Calculated properties

Calculations on the Cd2HgS2Te (100) surface in I-4m2, No. 119 (slab thickness = 8.6 Å) with sX-LDA yield an E_vac − E_CBM of 4.5 eV. With MS1, we obtain for a neutral Al-on-P antisite (site 3 of 7) in In4Ga2AlP7 in Cm (42-atom cell) (remark: doubtful: the moment doesn't fit the electron count, so bands are partly filled on this k-mesh) a net spin magnetization integrated over the cell of 1.014 μB and a max. atomic spin moment ms of 0.090 μB. Calculations on a two-dimensional (2D) nanosheet of W2SnS4Se2 in Cm, No. 8 (layer count 2) with r²SCAN+D3(BJ) yield a mean nearest-neighbour (NN) spacing of 2.462 angstrom, a thickness excluding van der Waals radii of 9.675 angstrom and an avg. interlayer spacing of 6.249 angstrom. With DFT-PBEsol, we obtain for Au6In3Sb2 (gold indium antimonide) in P21/c, No. 14 a shortest interatomic distance of 2.733 angstrom.